Formula & System & Theory & Remark & Spin-up RA product [fΩ m²] & Spin-down specific resistance [fΩ m²] \\
\hline
Mn at the Σ3 (111) symmetric tilt boundary about [1-10] in bcc Mo & replacing Mo, 2.91 solute atoms per nm² & LDA + Landauer transport & the same calculation in r2SCAN missed its lab check on pure metals' clean boundaries; what a magnetic solute adds depends strongly on the functional; the functionals differ on the solute's moment; may not be converged; its magnetic state is unsure & 1.62 & 1.62 \\
B20 CoSi(001) / 7 atomic planes of N-terminated rock-salt TaN(111) / B20 CoSi(001) junction & layers named in order from the bottom, domain matching 5:12:5 in surface cells, strain within 2.7%, close-packed rows offset in azimuth by 7° then 7° relative to the preceding layer & PBEsol + Landauer transport & the same calculation in r2SCAN missed its lab check on sharp joins of pure metals; an idealized interface; a layer is distorted or partly rebuilt; may not be converged; sensitive to the cell, as the crystal has few channels; its magnetic state is unsure; a lower structure may exist & 75.7 & 80.5 \\
cobalt impurity at the Σ5 (210)[001] symmetric tilt boundary in fcc rhodium & replacing Rh, 6.19 solute atoms per nm² & LDA + Landauer transport & the same calculation in r2SCAN missed its lab check on pure metals' clean boundaries; what a magnetic solute adds depends strongly on the functional; may not be converged & 0.918 & 0.909 \\
Co substituting for Ru at the Σ3 (111)[1-10] symmetric tilt grain boundary in CsCl-type RuAl & 1.62 solute atoms per nm² & PBEsol + Landauer transport & the same calculation in r2SCAN missed its lab check on pure metals' clean boundaries; the functionals differ widely on the added resistance; what a magnetic solute adds depends strongly on the functional; the functionals differ on the solute's moment; may not be converged; its magnetic state is unsure & 2.66 & 2.66 \\
Σ7 (312) twin boundary in B20 CoSi & - & r2SCAN + Landauer transport & this method missed its lab check on pure metals' clean boundaries; sensitive to the cell, as the crystal has few channels; may not be converged & 68.7 & 253 \\
Mn substituting for Al at the Σ5 (310)[001] symmetric tilt grain boundary in L12 Al3Sc & 1.89 solute atoms per nm² & r2SCAN + Landauer transport & this method missed its lab check on pure metals' clean boundaries; the functionals differ widely on the added resistance; what a magnetic solute adds depends strongly on the functional; may not be converged & 3.98 & 3.97 \\
Σ25 (430)[001] symmetric tilt grain boundary in fluorite CoSi2 & - & r2SCAN + Landauer transport & this method missed its lab check on pure metals' clean boundaries; a lower structure may exist; may depend on the cell's size; its magnetic state is unsure & 2.80 & 2.82 \\
Σ5 (310)[001] symmetric tilt GB in CsCl-type NiAl with Mn on Ni sites & with 3.86 solute atoms per square nanometre & LDA + Landauer transport & the same calculation in r2SCAN missed its lab check on pure metals' clean boundaries; what a magnetic solute adds depends strongly on the functional; may not be converged & 1.22 & 2.16 \\
the CsCl-type NiAl(110) / about 10 Å of melt-quenched Ti3SiN4 / CsCl-type NiAl(110) junction & the lowest in energy of 3 small samples, listed from the bottom up, close-packed rows parallel & LDA + Landauer transport & the same calculation in r2SCAN missed its lab check on sharp joins of pure metals; a learned potential made the glass; its magnetic state is unsure & 9.75 & 9.75 \\
Co-doped Σ13 (510)[001] symmetric tilt GB in fcc Cu & replacing Cu, 3.07 solute atoms per nm² & PBEsol + Landauer transport & the same calculation in r2SCAN missed its lab check on pure metals' clean boundaries; the functionals differ widely on the added resistance; what a magnetic solute adds depends strongly on the functional; may not be converged & 0.256 & 1.11 \\
fcc Cu(111) / D022 Al3V(112) junction & layers listed bottom to top, 19:4 commensurate supercell, up to 2% strain, close-packed directions misaligned by 23° between successive crystals & r2SCAN + Landauer transport & this method missed its lab check on sharp joins of pure metals; an idealized interface; sensitive to the cell, as the crystal has few channels & 35.7 & 36.4 \\
Co at the Σ11 (113)[1-10] symmetric tilt grain boundary in fcc Ir & substituting for Ir, 1.17 solute atoms per nm² & r2SCAN + Landauer transport & this method missed its lab check on pure metals' clean boundaries; what a magnetic solute adds depends strongly on the functional; may not be converged & 0.689 & 0.627 \\